* Ca2NiGe3 (Fmmm): r²SCAN resistivity–mean free path product along the worst axis 39.5 ×10⁻¹⁶ Ω m²